Formula & Symmetry & Case & Theory & Result & expt. \\
\hline
monoclinic Cl1 I4 Na1 O4 W2 & Cc & (1 0 0)-oriented surface & r2SCAN+rVV10 & specific surface energy 0.15 J/m^2 & - \\
orthorhombic O4 Si1 Zn2 & Pmn2₁ & - & r²SCAN & D_calc 4.24 g/cm³; energy above the convex hull of competing phases 20 meV atom⁻¹; energy of cohesion 4.95 eV per atom & O4 Si1 Zn2 (willemite, R-3): density = 4 g/cm³ (specific gravity) \\
TlSbO2 & C2/c & - & DD-RSH-CAM with spin-orbit coupling & calculated band gap 2.18 eV & - \\
hexagonal B8 Hg1 Ti5 & P-6m2 & - & r²SCAN & bulk resistivity at room temperature 11.3 μΩ·cm & - \\